Calculated properties

Crystal, Space group, Case, Theory, Ionization potential [eV]
AmCl3 (americium(III) chloride), P63/m, "(10-10) surface, 12.7 Å slab", DFT-r2SCAN, 6.85